Computed values

Calculations on a Si substitutional on P (SiP) in monoclinic GaAl$_2$PSb$_2$ in Cm, No. 8 (sublattice concentration 1/6) with HSE06 hybrid DFT (remark: doubtful: it includes the strain energy of another functional's geometry) yield a ΔE$_{sub}$ of 2.08 eV.

With SevenNet-l3i5 (machine-learned potential), we obtain for a Bi substitutional on Zn (BiZn) (site 2 of 6) in rhombohedral CdZn$_6$S$_7$ in R3m, No. 160 (sublattice concentration 1/18) a ΔE$_{sub}$ of 2.02 eV.

With MS-PBEl, we obtain for Pd substituting for Au (12-fold site) in Au4AgCu2 in Pbam (1 in 16) (remark: doubtful: it includes the strain energy of another functional's geometry) a ΔE$_{sub}$ of -0.13 eV.

Calculations on a Hg substitutional on As (HgAs) (site 1 of 2) in monoclinic As$_2$Se$_3$ (sublattice concentration 1/16) with rVV10 yield a ΔE$_{sub}$ of 1.03 eV.

Calculations on Hf substituting for Pu in PuIr2 in Fd-3m (1 in 8) with DFT-LDA (remark: doubtful: it includes the strain energy of another functional's geometry) yield a ΔE$_{sub}$ of 0.15 eV.

With r2SCAN meta-GGA, we obtain for Fe substituting for Co in MnCo2Al in Fm-3m (1 in 16) (remark: doubtful: it includes the strain energy of another functional's geometry) a ΔE$_{sub}$ of 1.03 eV.

Calculations on Sn substituting for Sc in rock-salt ScS in Fm-3m (1 in 16) with PET-OMat-S (machine-learned potential) yield a ΔE$_{sub}$ of 4.10 eV.

With GGA-PBEsol, we obtain for Nb substituting for Mo in Ti6MoFe in I4/mmm (1 in 4) a ΔE$_{sub}$ of 0.70 eV.

Calculations on Rb substituting for K in KBS2 in R-3c (1 in 6) with HSE06 hybrid DFT yield a ΔE$_{sub}$ of 0.00 eV.

With AM05, we obtain for P substituting for Se (site 2 of 4) in Zn2SSe in Pm (1 in 8) (remark: doubtful: it includes the strain energy of another functional's geometry) a ΔE$_{sub}$ of 2.00 eV.

Calculations on a Sn substitutional on Al (SnAl) (site 1 of 2) in rhombohedral Ga$_2$AlAs$_3$ in R3, No. 146 (sublattice concentration 1/8) with GGA-PBEsol (remark: doubtful) yield a ΔE$_{sub}$ of 1.47 eV.

With r2SCAN meta-GGA, we obtain for a Sc substitutional on Nb (ScNb) (site 1 of 5) in monoclinic TiNb$_{10}$ in C2/m, No. 12 (sublattice concentration 1/30) a ΔE$_{sub}$ of 0.52 eV.

Calculations on a H substitutional on O (HO) in rock salt BaO (sublattice concentration 1/16) with r2SCAN+D3(BJ) yield a ΔE$_{sub}$ of 4.87 eV.

Calculations on a Si substitutional on Ga (SiGa) (5-fold site) in rhombohedral Ga$_2$O$_3$ in R3m, No. 160 (sublattice concentration 1/14) with HSE06 hybrid DFT (remark: doubtful: it includes the strain energy of another functional's geometry) yield a ΔE$_{sub}$ of -0.41 eV.

Calculations on In substituting for Zn in Ca2Mg3Zn in R-3m (1 in 4) with PET-MAD-S 1.6 (machine-learned potential) yield a ΔE$_{sub}$ of -0.77 eV.

Calculations on a Sn substitutional on Hf (SnHf) in rhombohedral Ti$_3$Hf$_2$C$_2$N$_3$ in R$\bar{3}$m, No. 166 (sublattice concentration 1/8) with PET-OMat-S (machine-learned potential) yield a ΔE$_{sub}$ of 6.14 eV.

Calculations on a vanadium substitutional on W in monoclinic SrWGaO$_5$ in C2/c, No. 15 (sublattice concentration 1/4) with r2SCAN meta-GGA yield a ΔE$_{sub}$ of -2.72 eV.

Calculations on Sb substituting for Te in Hg3STe2 in C2 (1 in 8) with HSE06 hybrid DFT (remark: doubtful: it includes the strain energy of another functional's geometry) yield a ΔE$_{sub}$ of 1.24 eV.

Calculations on a vanadium substitutional on Ti (next to 8 Al, 1 Ta and 3 Ti) in orthorhombic Ti$_5$TaAl$_6$ in Cmmm, No. 65 (sublattice concentration 1/15) with MACE-MPA-0 (machine-learned potential) yield a ΔE$_{sub}$ of 0.53 eV.

With GGA-PBEsol, we obtain for Sn substituting for Pt in fluorite-type PtAl2 in Fm-3m (1 in 16) (remark: doubtful) a ΔE$_{sub}$ of 2.58 eV.

Calculations on a P substitutional on Te (PTe) (next to 5 Pb and 1 Sn) in rhombohedral Pb$_6$SnTe$_7$ in R$\bar{3}$, No. 148 (sublattice concentration 1/14) with HSE06 hybrid DFT (remark: doubtful: it includes the strain energy of another functional's geometry) yield a ΔE$_{sub}$ of 1.73 eV.

With MACE-MPA-0 (machine-learned potential), we obtain for a Zn substitutional on Ag (ZnAg) in rhombohedral Ag$_2$GaAl$_4$ in R$\bar{3}$m, No. 166 (sublattice concentration 1/8) a ΔE$_{sub}$ of 0.28 eV.

Calculations on an Al substitutional on Si (AlSi) in monoclinic Sc$_4$SiAsS$_2$ in P2/m, No. 10 (sublattice concentration 1/4) with HSE06 hybrid DFT (remark: doubtful: it includes the strain energy of another functional's geometry) yield a ΔE$_{sub}$ of 1.84 eV.

Calculations on a Cd substitutional on Cu (CdCu) in monoclinic Hf$_6$PdCu in C2/m, No. 12 (sublattice concentration 1/4) with r2SCAN+rVV10 yield a ΔE$_{sub}$ of 0.37 eV.

Calculations on Mn substituting for Si in NiSi in Pmmn (1 in 16) with DFT-LDA (remark: doubtful: it includes the strain energy of another functional's geometry) yield a ΔE$_{sub}$ of 1.43 eV.

Calculations on Li substituting for Cu in Rh4CuAl3 in Pmmm (1 in 4) with MACE-MPA-0 (machine-learned potential) yield a ΔE$_{sub}$ of -0.57 eV.

Calculations on a Sn substitutional on Ga (SnGa) in monoclinic Ba$_3$Ga$_2$Si$_4$ in C2/m, No. 12 (sublattice concentration 1/6) with r2SCAN+rVV10 yield a ΔE$_{sub}$ of 0.50 eV.

With BEEF-vdW, we obtain for a Pb substitutional on Cu (PbCu) in rhombohedral LaCuO$_3$ (sublattice concentration 1/8) (remark: doubtful: it includes the strain energy of another functional's geometry) a ΔE$_{sub}$ of -0.14 eV.

With r2SCAN+D3(BJ), we obtain for a Br substitutional on Te (BrTe) (site 1 of 2) in rhombohedral Y$_8$Bi$_3$SbTe$_4$ in R$\bar{3}$m, No. 166 (sublattice concentration 1/8) a ΔE$_{sub}$ of 0.75 eV.

With GGA-PBEsol, we obtain for a Ni substitutional on Pd (NiPd) (site 3 of 3) in rhombohedral Pt$_3$Pd$_5$ in R$\bar{3}$m, No. 166 (sublattice concentration 1/20) a ΔE$_{sub}$ of 0.09 eV.

With HSE06 hybrid DFT, we obtain for a Ni substitutional on Pd (NiPd) (site 2 of 4) in tetragonal PtPd$_9$Bi$_2$ in P4/mmm, No. 123 (sublattice concentration 1/18) a ΔE$_{sub}$ of 0.94 eV.

With HSE06 hybrid DFT, we obtain for a Sc substitutional on Ta (ScTa) (site 2 of 2) in trigonal Ta$_2$NbWS$_8$ in P3m1, No. 156 (sublattice concentration 1/6) (remark: doubtful: it includes the strain energy of another functional's geometry) a ΔE$_{sub}$ of -0.25 eV.